DFT results

When a free-standing (-101) slab of monoclinic (P21/c) HfO₂ with 8 cation layers (before adsorption) is calculated with HSE06 on r2SCAN+rVV10 geometries (remark: not checked against measurements), the surface energy (mean of both faces) is 1.47 J/m², the energy relative to the bulk monoclinic (P21/c) phase is 397.1 meV per cation and the magnitude of the difference between its faces' vacuum levels is 0.01 eV.
When an N atom (bonded to 2 Si at 1.70 to 1.71 Å with an angle of 110°; 0.0 Å from the defect's centre; 3.3 Å into the amorphous Si3N4 from the interface at the metal face (0001) of Al0.25Ga0.75N) at an N dangling bond (backed by two Si) (charge 0; spin moment 1 μB; 3.3 Å into the amorphous Si3N4 from the interface at the metal face (0001) of Al0.25Ga0.75N) in a stack of Si3N4 on the polar faces of Al0.25Ga0.75N is calculated with HSE06 hybrid DFT (remark: one small model of the interface), the intrinsic-atomic-orbital (IAO) charge of N (ground state) is -0.79 e.